| Compound | Space group | Case | Method | Remark | Result |
|---|---|---|---|---|---|
| PdLaSi | I41md | +2.25% uniaxial strain along [110] | r2SCAN meta-GGA | - | lowest optical phonon at the zone centre (negative if imaginary) 70.81 cm⁻¹ |
| HgPtS2 | P3m1 | - | vdW-DF-cx | doubtful: it relaxed to a cell whose proportions differ from the given one's by over 8% | volume 20.4 Å³/atom |
| MoPdNi4 | F-43m | - | AM05 | - | density of states within about 0.2 eV of the Fermi level 0.918 states/eV per atom |
| Sn2Al3RuY3 | P-62m | - | DFT-LDA | - | density of states within about 0.2 eV of the Fermi level 0.398 states/eV per atom |
| ordered PbGe0.5Sn0.5 | P3m1 | - | DFT-LDA | - | density of states within about 0.2 eV of the Fermi level 0.213 states/eV per atom |
| CMo2 | P-3m1 | -1.5% biaxial strain in the (10-10) plane | PET-OMAD-S (machine-learned potential) | - | energy relative to the unstrained cell 8.437 meV/atom; mean in-plane stress, positive in tension -7.630 GPa |
| Be2Mg2Se3S | Cm | - | HSE06 hybrid DFT | - | electron effective mass 0.49 m_e |
| InAl2N3 | Imm2 | +1% biaxial strain in the (010) plane, other dimensions held | HSE06 hybrid DFT | - | calculated smallest direct gap 2.930 eV |